DFT results

At the Stillinger-Weber (force field) level, CdTe3Zn2 [P3m1, #156] shows a polycrystalline shear modulus in the Voigt-Reuss-Hill approximation of 20.64 GPa, a Young's modulus E in the Hill approximation of 54.40 GPa, a c11 of 84.83 GPa, a c12 of 37.77 GPa, a c13 of 32.15 GPa and a c33 of 75.86 GPa.